Q: What does DFT-HSE06 give for a complex of tin at the hafnium position and zirconium at the hafnium position in monoclinic hafnium(IV) oxide [No. 14] (charge -1, spin 1/2, about C1 symmetry, nucleus: O with 3 Hf at 2.10 to 2.21 Å and 1 Sn at 2.35 Å, 2.35 Å from the atom with the most spin) (remark: this charge is never the stable one)?
A: The PAW-sphere p spin population of the atom is 0.029 electrons.

Q: What does RPBE//rev-vdW-DF2 give for the reaction Ir(cod)(Cp)* → Ir(Cp)* + cod* on Ir(211) precovered with 7.7 CO per nm² (1.82 nm² cell, cod: 1,5-cyclooctadiene) (remark: the barrier may be too high, as the path starts above the reactants' lowest state; no saddle was found on the path)?
A: The highest energy on the proposed pathway, relative to the vapour-phase reactant is 8.45 eV.

Q: What does rev-vdW-DF2 give for an ordered monolayer of the phosphonic acid C11H23O3P (R-PO(OH)2 → RPO3H* + ½ H2, R = undec-10-enyl) on clean Al(111) (coverage 3.63 molecules nm⁻², 1 per surface cell) (remark: this kind of calculation missed its lab check)?
A: The monolayer thickness d between the uppermost atoms of the uncoated substrate and of the molecules, neglecting H is 11.9 angstrom.

Task: estimate the r²SCAN+rVV10 result for the reaction 1/2 F2(g) → F(surface) on F adsorbed on clean Si(111)-2×2 (adatom and rest-atom structure), 11.7 atoms/nm² (1.53 nm^2 surface supercell) (remark: this method missed its lab check on metals; a rebuilt layer, which a real surface needn't reach).
Answer: average reaction energy from zero to this coverage -4.69 eV and average reaction energy from 10.4 per nm² to this coverage -4.59 eV